Simulation summary

Within BEEF-vdW, on RPBE's structures, the (111) surface of Pd6GaO8 (space group Fm-3m) (slab: large) is found to have an E_ads of OH (BEEF-vdW) of 0.44 eV, an E_ads of OOH (BEEF-vdW) of 3.17 eV and a ΔE(*OH) − ΔE(*OOH) from DFT with BEEF-vdW of -2.73 eV. Within BEEF-vdW, on RPBE's structures, the (0001) surface of mitrofanovite Pt3Te4 (space group R-3m) is found to have an E_ads of OH (BEEF-vdW) of 1.25 eV, an E_ads of OOH (BEEF-vdW) of 4.38 eV and a ΔE(*OH) − ΔE(*OOH) from DFT with BEEF-vdW of -3.13 eV.